Computed values

an N vacancy near the interface of Si3N4 on the polar faces of GaN, 1.4 Å into the amorphous Si3N4 from interface 2, the N face, (000-1), of GaN against Si3N4 / HSE06 (remark: one site in one model; shallow levels aren't counted) / stable charge state at the VBM of GaN: 1 e / stable charge state at the CBM of GaN: -1 e
an O vacancy near the interface of Al2SiO5 on GaN(0001), 4.0 Å into the amorphous Al2SiO5 from interface 1, the Ga face, (0001), of GaN against Al2SiO5, at a site bonded to 2 Al + 1 Si / HSE06 (remark: one site in one model; shallow levels aren't counted; a nearby site is lower; a lower state of another sort isn't counted; includes a wider rearrangement of the stack; a lower structure may be missing) / stable charge state at the VBM of GaN: 2 e / stable charge state at the CBM of GaN: 0.00 e
O_i near the HfO2/GaN(0001) interface, 1.0 Å into the amorphous HfO2 from interface 1, the Ga face, (0001), of GaN against HfO2, bonded to 2 Ga + 1 N at charge +2, bonded to 1 Ga + 2 Hf at charge -2 / r²SCAN (remark: one site in one model; shallow levels aren't counted; includes a wider rearrangement of the stack; the defect moves or rebonds away from this site) / stable charge state at the VBM of GaN: 0.00 e / stable charge state at the CBM of GaN: -2 e
Al vacancy near the interface of pseudomorphic Al0.25Ga0.75N on GaN(0001), interface 2: N-polar GaN(000-1) in contact with Al0.25Ga0.75N, site 6.1 Å into Al0.25Ga0.75N with 4 N neighbours / HISS (remark: one site in one model; shallow levels aren't counted; the defect moves or rebonds away from this site; a broken-symmetry spin state) / stable charge state at the VBM of GaN: 4 e / stable charge state at the CBM of GaN: -3 e